## NiAs-type TiS, Fe incorporated on the Ti sublattice, substituted fraction x = 1/18
PBEsol+DMFT results
highest long-lived on-site d-electron moment in the paramagnetic (PM) phase: 2.450 μB
largest equal-time local magnetic moment of any d shell: 2.670 μB

## Pt2 Rh1 Sc4 Zn1(10-10) (space group R-3m, #166), 6.6 Å thick layer
GGA-PBEsol results
surface energy per unit area: 1.62 J/m^2

## Au2 Ga1 Sr1 (space group P6_3/mmc, #194), Cd incorporated on the Au sublattice, substituted fraction x = 1/16
r2SCAN+SOC results
remark: doubtful: it includes the strain energy of another functional's geometry
substitutional energy: 0.58 eV

## Ba1 Cd1 O1 S1(11-20) (space group P6_3mc, #186), 10.4 Å thick layer
r2SCAN+D3(BJ) results
ionization energy: 4.76 eV

## Cu3 Nb2 Si1 (space group P6_3/mmc, #194)
AM05 results
density of states N(E) averaged over approximately EF ± 0.4 eV: 0.986 states/eV per atom

## Cr1 F6 La1(001) (space group Fm-3m, #225), 8.4 Å thick layer
HSE results
maximum site-projected spin moment: 2.466 μB

## LaTa2Ir2 (space group I4/mmm), Ni substituting for Ir, 25% Ni
OFR2 results
density of states N(E) averaged over approximately EF ± 0.4 eV: 0.749 states/eV per atom

## Ga2 S1 Te1, sheet
GGA-PBEsol results
EA: 4.08 eV

## O8 Si1 Ti3 (space group Cm, #8), neutral missing O atom (site 5 of 8), relative to the pure elements, supercell of 36 atoms
GGA-PBEsol results
formation energy: 5.31 eV

## O3 Ti1 Zn1(110) (space group P-1, #2), 11.7 Å thick layer
GGA-PBEsol results
ionization energy: 6.08 eV

## Au1 Cu6 Ga1 (space group Amm2, #38)
r²SCAN results
density of states N(E) averaged over approximately EF ± 0.4 eV: 0.269 states/eV per atom

## B2 Nb3 (space group P4/mbm, #127), S incorporated on the B sublattice, substituted fraction x = 1/12
r²SCAN results
substitutional energy: 0.15 eV

## Fr4K2I5Cl (space group P-3m1)
PET-MAD-S 1.6 (machine-learned potential) results
second-order elastic constant C44: 7.47 GPa
highest phonon frequency at q = 0 for the cell used in the calculation: 128.0 cm-1
mixing energy relative to Fr2KI3 and Fr2KCl3 in the P-3m1 structure: 8.017 meV atom⁻¹
VRH Poisson's ratio: 0.297
aggregate compressional wave velocity VP: 1.935 km/s
transverse wave speed cT in a polycrystalline solid: 1.040 km/s

## SnGe3STe3 (space group Pm)
GGA-PBEsol results
K0: 42 GPa

## Zr2RuGa8 (space group P4/mmm), Sn substituting for Ga (site 2 of 3), 1 in 32
r²SCAN results
density of states N(E) averaged over approximately EF ± 0.4 eV: 0.358 states/eV per atom

## Fe2Co2Al (space group R-3m), (10-11) surface, 9.9 Å film
GGA-PBEsol results
WF: 4.22 eV

## HfNbTi2C4 (space group Cm), (010) surface, 6.3 Å film
GGA-PBEsol results
WF: 3.61 eV

## Bi1 Sc1 Zr1, (001) film, roughly 8 angstroms thick, using the ordered phase's crystallographic axes, outermost scandium atoms replaced by lutetium
r²SCAN results
density of states N(E) averaged over approximately EF ± 0.2 eV: 0.749 states/eV per atom

## Co8 Nb2 Ta1 Ti1 (space group P-4m2, #115)
r²SCAN results
a-axis length: 4.771 angstrom
unit cell dimension c: 6.748 angstrom

## Pt1 Sc6 Se5 (space group C2/m, #12)
HSE results
density of states N(E) averaged over approximately EF ± 0.4 eV: 0.305 states/eV per atom

## Mo2 Ru3 W1(11-20) (space group P-6m2, #187), 5.5 Å thick layer
DFT-LDA results
remark: doubtful: it includes the strain energy of another functional's geometry
surface energy per unit area: 3.35 J/m^2

## C1 Si4 Sn1 (space group Cm, #8), neutral missing C atom (next to 4 Si), supercell of 36 atoms
r²SCAN results
average outward relaxation of the first-neighbor shell around the defect: -0.004 angstrom
maximum host-atom displacement: 0.321 angstrom

## Hf2 Rh1 Zn1, (110) film, about 9 Å thick, with gold in place of the outermost rhodium
HSEsol results
density of states N(E) averaged over approximately EF ± 0.2 eV: 0.758 states/eV per atom

## TiS3, neutral Ti-on-S antisite (3-fold site) in a sheet, 32-atom cell
r²SCAN results
remark: doubtful
ionization energy: 5.04 eV

## orthorhombic MnNiGe(010), 7.3 Å thick layer
r²SCAN results
mean nearest-neighbor separation: 2.392 angstrom
film thickness measured between the outermost atomic centers: 6.259 angstrom
minimum nearest-neighbour distance: 2.253 angstrom

## Ba1 F6 Mg1 Pb1 (space group Cmcm, #63)
SevenNet-0 (machine-learned potential) results
highest phonon frequency at q = 0 for the cell used in the calculation: 487.9 cm-1

## Au1 Cu1 O4 Rb10 Te2 (space group I4/mmm, #139)
MACE-MPA-0 (machine-learned potential) results
K0: 20 GPa

## Ba1 Mg1 O2(100) (space group P4/nmm, #129), 7.8 Å thick layer
GGA-PBEsol results
EA: 1.30 eV

## CsMgKTe2 (space group C2/m)
HSE results
calculated bandgap: 2.34 eV

## In2 Ni1 Pd9 (space group P4/mmm, #123), Fe incorporated on the Pd sublattice (site 3 of 4), substituted fraction x = 1/18
HISS results
remark: doubtful: the cells may be in different spin or electronic states, so their differences needn't come from the stated change
density of states N(E) averaged over approximately EF ± 0.4 eV: 0.368 states/eV per atom
spin polarization around the Fermi energy: -16.00 %
cell spin magnetic moment: 7.69 μB

## Al1 As1 B3 P3 (space group Pm, #6), neutral missing B atom (next to 4 P), relative to the pure elements, supercell of 32 atoms
LAK results
remark: doubtful: it includes the strain energy of another functional's geometry
formation energy: 3.13 eV

## skutterudite LaPt4Ge12, neutral interstitial C atom, relative to the pure elements, supercell of 34 atoms
GGA-PBEsol results
formation energy: 2.49 eV